[PET-OMAD-S (machine-learned potential)] Hg3ZnSe2Te2 (Amm2): formation energy = -0.2 eV/atom